Computed values

Hf4CoGa (space group P4/mcc) by PBEsol => calculated band gap 0.00 eV
Ba2PbCeO6 (space group P21/c, monoclinic) by HSE06 => calculated band gap 3.74 eV